Calculated properties

When a 2D form of W₂S₃Se (-1% in-plane biaxial strain) is calculated with hybrid DFT (HSE06) (remark: doubtful), the valence band maximum below the vacuum level is 6.11 eV.
We ran PET-MAD-S 1.6 (machine-learned potential) on Mo₂WSi₆ (space group C222) (uniaxial strain ∥ [100]: -2%) and found that its E(ε) − E(0) is 6.189 meV atom⁻¹ and its σ (uniaxial, tension positive) is -7.626 GPa.